Calculated properties

Crystal; Symmetry; Case; Method; Remark; Electron affinity [eV]; experimental value
Na2Tl3Br5 (1 0 0) surface; C2/m; 12.7 Å thick film; GAM; -; 2.9; -
Mg2BN2Br; -; slab cut parallel to the (010) plane, thickness of about 10 Å, with substitution of the outermost B by P; WC; -; 2.8; -
As2SSe2; R-3m; sheet, 2 layers; rev-vdW-DF2; -; 4.8; -
WMoS2Se2; -; atomically thin sheet; HSE06; doubtful; 3.4; -
SnTeS4; P2/m; sheet, 1 layer; r2SCAN+D3(BJ); -; 5.1; -
BaTiO3; C2/c; (001) surface, 5.9 Å film; PBEsol; -; 1.8; BaTiO3 (P4mm): electron affinity = 3.82 eV
KCaAs; P4/nmm; (100) surface, 12.7 Å film; HSE06; -; 2.3; -
GaTeSiAs; P3m1; atomically thin sheet, 3-layer; vdW-DF-C09; doubtful; 4.8; -
LaPTe (0 1 0) surface; Pnma; 4.0 Å thick film; PBEsol; -; 4.2; -
Ni4ZnO5 (0 0 1) surface; Immm; 14.6 Å thick film; r2SCAN; not the ground state; 4.3; -
SrBeAsH (11-20) surface; P3m1; 7.9 Å thick film; HSE06; -; 2.5; -
NaAlF4; Cmcm; (110) surface, 7.1 Å film; PBEsol; -; 1.9; -
Mn2SnF6 (11-20) surface; P-31m; 11.1 Å thick film; HSE06; -; 2.0; -
Pb2Cd2S3Te (0 1 0) surface; Cm; 8.2 Å thick film; HSEsol+SOC; -; 3.5; -
KRhSe2 (11-20) surface; R-3m; 7.7 Å thick film; TASK; -; 2.7; -
InTaO4 (1 0 0) surface; Cmmm; 10.1 Å thick film; r2SCAN+D3(BJ)-ATM; -; 6.4; -
CaTlI3; P21/m; sheet, 3 layers; r2SCAN+rVV10; -; 2.6; -
Sc2Sb2STe5; -; atomically thin sheet; revTPSS; doubtful; 4.3; -
CdZn3Te4 (11-20) surface; R3m; 8.7 Å thick film; HLE16; -; 4.3; -
CsCuSe (1 0 0) surface; Cmcm; 8.2 Å thick film; HISS+SOC; -; 2.3; -
Ca2CdI6; C2/m; atomically thin sheet, layer count 1; r2SCAN+D3(BJ)-ATM; -; 3.6; -
LiAuH2 (11-20) surface; R-3m; 11.0 Å thick film; mTASK; -; 2.6; -
NaBeP (11-20) surface; P63/mmc; 5.5 Å thick film; PBEsol; -; 3.2; -
LaSbP2 (0 1 0) surface; Cm; 4.0 Å thick film; LAK; -; 4.8; -